Computed values

We ran r2SCAN+rVV10 on rev-vdW-DF2 geometries on an ordered monolayer of the phosphonic acid C6H7O3P (R-PO(OH)2 → RPO3* + H2, R = phenyl) on clean Ru(0001) (3.17 molecules per nm², 1 per cell) (remark: this kind of calculation missed its lab check; such changes were mostly too negative) and found that its change in work function on coating is -1.20 eV. When an ordered monolayer of the alkyne C6H10 (R-C≡CH → RCC* + ½ H2, R = butyl) on bare Cu(111) (4.55 molecules per nm², 1 per cell) is calculated with BEEF-vdW on rev-vdW-DF2 geometries (remark: this kind of calculation missed its lab check; such changes were mostly too negative), the change in work function on coating is -1.88 eV. When an ordered monolayer of the amine C12H27N (R-NH2 → RNH2*, R = dodecyl) on bare anatase TiO2(101) (5.17 molecules per nm², 2 per cell) is calculated with optB88-vdW on rev-vdW-DF2 geometries (remark: this kind of calculation missed its lab check; such changes were mostly too negative), the change in work function on coating (the step in the vacuum level, with no band bending) is -2.90 eV. We ran optB88-vdW on rev-vdW-DF2 geometries on an ordered monolayer of the thiol C4H10S (R-SH → RS* + H*, R = butyl, H* on a surface anion) on clean (-111) surface of monoclinic ZrO2 (4.51 molecules per nm², 2 per cell) (remark: this kind of calculation missed its lab check; such changes were mostly too negative; protons moved, so the layer isn't quite the equation's product) and found that its change in work function on coating (the step in the vacuum level, with no band bending) is -0.78 eV. When an ordered monolayer of the amine C4H11N (R-NH2 → RNH2*, R = butyl) on pristine α-Al2O3(0001) (2.56 molecules per nm², 1 per cell) is calculated with rev-vdW-DF2 (remark: this kind of calculation missed its lab check; such changes were mostly too negative), the change in work function on coating (the step in the vacuum level, with no band bending) is -1.51 eV. When an ordered monolayer of the phosphonic acid C18H39O3P (R-PO(OH)2 → RPO3H* + ½ H2, R = octadecyl) on clean Au(111) (3.43 molecules per nm², 1 per cell) is calculated with rev-vdW-DF2 (remark: this kind of calculation missed its lab check; such changes were mostly too negative; without the herringbone reconstruction), the change in work function on coating is -0.82 eV. We ran rev-vdW-DF2 on an ordered monolayer of the carboxylic acid C19H38O2 (R-COOH → RCOO* + ½ H2, R = octadecyl) on clean W(110) (4.04 molecules per nm², 2 per cell) (remark: this kind of calculation missed its lab check; such changes were mostly too negative) and found that its change in work function on coating is -2.00 eV. We ran rev-vdW-DF2 on an ordered monolayer of the phosphonic acid C10H6F17O3P (R-PO(OH)2 → RPO3* + H2, R = 1H,1H,2H,2H-perfluorodecyl) on bare Mo(110) (2.86 molecules per nm², 1 per cell) (remark: this kind of calculation missed its lab check; such changes were mostly too negative) and found that its change in work function on coating is -0.85 eV. When an ordered monolayer of the alcohol C8H18O (R-OH → RO* + H*, R = octyl, H* on a surface anion) on clean (-111) surface of monoclinic HfO2 (4.58 molecules per nm², 2 per cell) is calculated with BEEF-vdW on rev-vdW-DF2 geometries (remark: this kind of calculation missed its lab check; such changes were mostly too negative; protons moved, so the layer isn't quite the equation's product), the change in work function on coating (the step in the vacuum level, with no band bending) is -1.42 eV. We ran BEEF-vdW on rev-vdW-DF2 geometries on an ordered monolayer of the amine C12H27N (R-NH2 → RNH2*, R = dodecyl) on clean Cu2O(111) (3.23 molecules per nm², 1 per cell) (remark: this kind of calculation missed its lab check; such changes were mostly too negative; a non-stoichiometric surface may be more stable; includes a rearrangement of the surface) and found that its change in work function on coating (the step in the vacuum level, with no band bending) is -2.41 eV. When an ordered monolayer of the carboxylic acid C13H10O2 (R-COOH → RCOO* + ½ H2, R = biphenyl-4-yl) on bare TiN(100) (3.2 molecules per nm², 2 per cell) is calculated with optB88-vdW on rev-vdW-DF2 geometries (remark: this kind of calculation missed its lab check; such changes were mostly too negative; noisy by about 0.05 eV), the change in work function on coating is 0.15 eV. When an ordered monolayer of the sulfonic acid C8H18O3S (R-SO3H → RSO3* + H*, R = octyl, H* on a surface anion) on clean (001) surface of monoclinic WO3 (3.69 molecules per nm², 2 per cell) is calculated with BEEF-vdW on rev-vdW-DF2 geometries (remark: this kind of calculation missed its lab check; such changes were mostly too negative), the change in work function on coating (the step in the vacuum level, with no band bending) is -0.27 eV. We ran optB88-vdW on rev-vdW-DF2 geometries on an ordered monolayer of the carboxylic acid C5H10O2 (R-COOH → RCOO* + ½ H2, R = butyl) on clean Co(0001) (3.81 molecules per nm², 1 per cell) (remark: this kind of calculation missed its lab check; such changes were mostly too negative; noisy by about 0.05 eV) and found that its change in work function on coating is -1.35 eV. We ran rev-vdW-DF2 on an ordered monolayer of the aminosilane C15H35NOSi (O-H* + R-SiMe2(NMe2) → O-SiMe2R* + HNMe2, R = 11-hydroxyundecyl) on hydroxylated α-quartz SiO2(0001) (9.7 geminal silanols/nm²) (2.44 molecules per nm², 2 per cell) (remark: this kind of calculation missed its lab check; such changes were mostly too negative) and found that its change in work function on coating (the step in the vacuum level, with no band bending) is -1.26 eV.